Simulation summary

* (100)-oriented LaCuGa3 surface (I4mm, tetragonal), d_slab = 4.2 Å: r2SCAN (remark: doubtful) DOS within ~0.2 eV of EF 0.393 states/eV per atom
* (110)-oriented MnFeNi2 surface (Pmmm, orthorhombic), d_slab = 4.0 Å: PBEsol (remark: not the ground state; doubtful: the cells may differ in a second way, such as a distortion that only some of them made, so their differences needn't come from the stated change) DOS within ~0.2 eV of EF 0.908 states/eV per atom, spin polarisation in the vicinity of the Fermi level -54.64 %, maximum site-projected spin moment 3.515 μB
* (110)-oriented Ir3Ga2Al surface (P4/mmm, tetragonal), d_slab = 8.5 Å: HSE06 (remark: doubtful) DOS within ~0.2 eV of EF 0.352 states/eV per atom
* (001)-oriented LaTiO3 surface (C2/m, monoclinic), d_slab = 17.5 Å: PBEsol DOS within ~0.2 eV of EF 0.338 states/eV per atom
* (110)-oriented AgInSn surface (F-43m, cubic), d_slab = 7.0 Å: HSE06 DOS within ~0.2 eV of EF 0.486 states/eV per atom
* (010)-oriented MgNi5 surface (Cmmm, orthorhombic), d_slab = 10.7 Å: PBEsol DOS within ~0.2 eV of EF 1.380 states/eV per atom, spin polarisation in the vicinity of the Fermi level -69.44 %, maximum site-projected spin moment 0.576 μB
* (100)-oriented CaCo2P2 surface (P4/nmm, tetragonal), d_slab = 11.5 Å: HISS DOS within ~0.2 eV of EF 0.261 states/eV per atom
* YIr4Ge6 (I-42m), (100) surface, 9.9 Å film: rev-vdW-DF2 DOS within ~0.2 eV of EF 0.419 states/eV per atom
* (101)-oriented LaSc5Rh4 surface (P4/mmm, tetragonal), d_slab = 12.6 Å: r2SCAN (remark: doubtful) DOS within ~0.2 eV of EF 0.624 states/eV per atom
* (11-20)-oriented Sc2HfIr2 surface (P-3m1, trigonal), d_slab = 8.9 Å: HSE06 DOS within ~0.2 eV of EF 0.646 states/eV per atom
* CrAl4, (101) film, about 12 Å thick ({215} on the underlying tetragonal axes), with Au for the outermost Al: PBEsol DOS within ~0.2 eV of EF 0.591 states/eV per atom, maximum site-projected spin moment 2.881 μB
* (11-20)-oriented Be6NiZn surface (R-3m, rhombohedral), d_slab = 3.7 Å: r2SCAN+rVV10 DOS within ~0.2 eV of EF 0.331 states/eV per atom